DFT results

## K<sub>2</sub>CdGeS<sub>4</sub>(110) slab in I-42m
r2SCAN+rVV10 results
remark: about 2.5 eV more on a face of like energy
semi-local DFT electron affinity (EA): 0.87 eV
semi-local DFT ionization potential (IP): 3.86 eV

## Mg2HgTe3 in Cc, (010) surface
r2SCAN+rVV10 results
semi-local DFT electron affinity (EA): 3.95 eV
semi-local DFT ionization potential (IP): 5.82 eV

## NaSc(SO4)2 in C2/m, (001)-oriented surface
r2SCAN+rVV10 results
semi-local DFT electron affinity (EA): 1.82 eV
semi-local DFT ionization potential (IP): 6.50 eV

## beta-NiUO<sub>4</sub>(001) slab
r2SCAN+U+rVV10 results
semi-local DFT electron affinity (EA): 5.18 eV
semi-local DFT ionization potential (IP): 6.95 eV

## AgCd2AlTe4 in I-42m, (110) surface
r2SCAN+rVV10 results
semi-local DFT electron affinity (EA): 4.07 eV
semi-local DFT ionization potential (IP): 5.47 eV

## Sr<sub>3</sub>LaZnRuO<sub>8</sub>(010) slab in Amm2
r2SCAN+rVV10 results
remark: a learned potential puts a cut that couldn't be used 0.14 J/m² lower; the crystal distorts in a learned potential
semi-local DFT electron affinity (EA): 3.84 eV
semi-local DFT ionization potential (IP): 5.23 eV

## titanium trisulfide (TiS<sub>3</sub>) in P2<sub>1</sub>/m, (001) face
r2SCAN+rVV10 results
semi-local DFT electron affinity (EA): 5.14 eV
semi-local DFT ionization potential (IP): 5.63 eV

## SrPrCuSe3 in Pnma, (101) surface
r2SCAN+rVV10 results
remark: 4f levels left out
semi-local DFT electron affinity (EA): 4.42 eV
semi-local DFT ionization potential (IP): 5.64 eV

## Cd3BeSe4 in P-43m, (110) surface
r2SCAN+rVV10 results
semi-local DFT electron affinity (EA): 4.35 eV
semi-local DFT ionization potential (IP): 6.07 eV

## Sr<sub>2</sub>AlSbO<sub>6</sub>(100) slab in Fm-3m
r2SCAN+rVV10 results
remark: from the mean of two faces 1.9 eV apart; about 0.3 eV more on a face of like energy
semi-local DFT electron affinity (EA): 1.97 eV
semi-local DFT ionization potential (IP): 5.15 eV

## SrSb<sub>2</sub>F<sub>12</sub>(001) slab in P-4m2
r2SCAN+rVV10 results
semi-local DFT electron affinity (EA): 4.80 eV
semi-local DFT ionization potential (IP): 10.96 eV

## hübnerite (manganese tungstate), (010) face
r2SCAN+rVV10 results
semi-local DFT electron affinity (EA): 3.56 eV
semi-local DFT ionization potential (IP): 5.37 eV

## BaAlH<sub>5</sub>(010) slab in Pmn2<sub>1</sub>
r2SCAN meta-GGA results
semi-local DFT electron affinity (EA): 3.19 eV
semi-local DFT ionization potential (IP): 6.73 eV

## ErAlF6 in Fm-3m, (100) surface
r2SCAN+rVV10 results
remark: about 0.9 eV less on a face of like energy; 4f levels left out
semi-local DFT electron affinity (EA): 3.69 eV
semi-local DFT ionization potential (IP): 11.70 eV

## Cr<sub>2</sub>TiO<sub>8</sub>(001) slab in C2/m
r2SCAN+rVV10 results
semi-local DFT electron affinity (EA): 6.96 eV
semi-local DFT ionization potential (IP): 8.75 eV

## cubic double perovskite lead scandium tantalate(100) slab
r2SCAN meta-GGA results
remark: from the mean of two faces 0.4 eV apart; about 1.0 eV more on a face of like energy; the crystal distorts in a learned potential
semi-local DFT electron affinity (EA): 2.60 eV
semi-local DFT ionization potential (IP): 5.67 eV

## Zn<sub>3</sub>TeS<sub>2</sub>(100) slab in Cmc2<sub>1</sub>
r2SCAN+rVV10 results
semi-local DFT electron affinity (EA): 3.53 eV
semi-local DFT ionization potential (IP): 5.93 eV

## chromium(II,III) fluoride (Cr<sub>2</sub>F<sub>5</sub>) in C2/c, (101) face
r2SCAN+rVV10 results
remark: about 0.3 eV more on a face of like energy; a learned potential puts a cut that couldn't be used 0.12 J/m² lower
semi-local DFT electron affinity (EA): 4.38 eV
semi-local DFT ionization potential (IP): 5.13 eV

## TlHPO<sub>3</sub>(100) slab in P2<sub>1</sub>/c
r2SCAN meta-GGA results
semi-local DFT electron affinity (EA): 1.94 eV
semi-local DFT ionization potential (IP): 5.70 eV

## CaGeF<sub>6</sub>(100) slab in Fm-3m
r2SCAN+rVV10 results
semi-local DFT electron affinity (EA): 2.82 eV
semi-local DFT ionization potential (IP): 10.15 eV

## Ge<sub>4</sub>(CO<sub>3</sub>)Cl<sub>6</sub>·H<sub>2</sub>O(001) slab in P2<sub>1</sub>/m
r2SCAN+rVV10 results
semi-local DFT electron affinity (EA): 3.12 eV
semi-local DFT ionization potential (IP): 6.69 eV

## ordered Sn<sub>0.75</sub>Ge<sub>0.25</sub>O<sub>2</sub>(001) slab in Immm
r2SCAN+rVV10 results
remark: about 0.3 eV more on a face of like energy
semi-local DFT electron affinity (EA): 6.42 eV
semi-local DFT ionization potential (IP): 7.88 eV

## SrZrTeO<sub>6</sub>(0001) slab in P312
r2SCAN meta-GGA results
semi-local DFT electron affinity (EA): 1.93 eV
semi-local DFT ionization potential (IP): 5.39 eV

## Sr2Pr2NiCrO8 in Amm2, (001) surface
r2SCAN+rVV10 results
remark: the crystal distorts in a learned potential; 4f levels left out
semi-local DFT electron affinity (EA): 3.06 eV
semi-local DFT ionization potential (IP): 3.36 eV

## 2H-silver indium oxide(10-10) slab
r2SCAN+rVV10 results
semi-local DFT electron affinity (EA): 5.16 eV
semi-local DFT ionization potential (IP): 5.91 eV

## Bi<sub>2</sub>AsS<sub>2</sub>(20-1) slab in C2/m
r2SCAN+rVV10 results
semi-local DFT electron affinity (EA): 3.70 eV
semi-local DFT ionization potential (IP): 4.15 eV

## Be<sub>2</sub>PbSiP<sub>4</sub>(001) slab in I-4
r2SCAN+rVV10 results
remark: about 0.4 eV more on a face of like energy
semi-local DFT electron affinity (EA): 4.04 eV
semi-local DFT ionization potential (IP): 4.22 eV

## BaCdPF(102) slab in P4/nmm
r2SCAN+rVV10 results
semi-local DFT electron affinity (EA): 2.30 eV
semi-local DFT ionization potential (IP): 3.72 eV

## double perovskite tricalcium tungstate(001) slab
r2SCAN+rVV10 results
remark: from the mean of two faces 1.0 eV apart; about 0.8 eV more on a face of like energy
semi-local DFT electron affinity (EA): 2.21 eV
semi-local DFT ionization potential (IP): 5.84 eV

## Cs3InF6 in Fm-3m, (110) surface
r2SCAN+rVV10 results
remark: the crystal distorts in a learned potential
semi-local DFT electron affinity (EA): 1.36 eV
semi-local DFT ionization potential (IP): 7.35 eV

## SrBi<sub>2</sub>O<sub>4</sub>(100) slab in C2/m
r2SCAN+rVV10 results
semi-local DFT electron affinity (EA): 1.76 eV
semi-local DFT ionization potential (IP): 4.81 eV

## ordered In<sub>0.5</sub>GaAl<sub>0.5</sub>O<sub>3</sub>(110) slab in C2/c
r2SCAN meta-GGA results
remark: about 0.4 eV more on a face of like energy
semi-local DFT electron affinity (EA): 4.40 eV
semi-local DFT ionization potential (IP): 7.12 eV